Computed values

HSE06-D3(BJ)//r²SCAN+rVV10 predicts that the reaction Zn* + 2 F* + 2 HI(g) → Zn vacancy + ZnI2(g) + 2 HF(g) at a top Zn atom (originally bonded to 5 F) on ZnF2(110) slab (surface area of 1.65 nm² per cell) (remark: r2SCAN+rVV10 missed its lab check on which materials etch) has an overall reaction energy per removed atom of 1.54 eV. HSE06-D3(BJ)//r²SCAN+rVV10 predicts that the reaction Y* + 3 F* + 3 Hhfac(g) → Y vacancy + Y(hfac)3(g) + 3 HF(g) at a top Y atom (originally bonded to 8 F) on YF3(010) slab (surface area of 1.66 nm² per cell) (remark: r2SCAN+rVV10 missed its lab check on which materials etch) has an overall reaction energy per removed atom of 4.10 eV. ωB97M-V//r²SCAN+rVV10 gives the reaction La* + 3 F* + DME(g) → La vacancy + LaF3(DME)(g) (DME = 1,2-dimethoxyethane) at a top La atom (originally bonded to 9 F) on LaF3(0001) (1.33 nm² cell) (remark: not checked against measurements) an overall reaction energy per removed atom of 4.93 eV. rev-vdW-DF2//r²SCAN+rVV10 gives the etch reaction ZnO(s) + 2 Hdmae(g) → Zn(dmae)2(g) + H2O(g) (dmae = 2-dimethylaminoethoxide) of ZnO bulk phase (P63mc) (remark: only r2SCAN+rVV10 has a lab check's verdict) an overall reaction energy per removed atom of 0.82 eV.